* Pt5HgP (space group P4/mmm): r2SCAN P-site V_zz 0.95 ×10²¹ V/m², EFG asymmetry (P) 0.00
* U2Rh2Sn (space group P4/mbm): r2SCAN Rh-site V_zz 12.1 ×10²¹ V/m², EFG asymmetry (Rh) 0.95, Sn-site V_zz 6.59 ×10²¹ V/m², EFG asymmetry (Sn) 0.00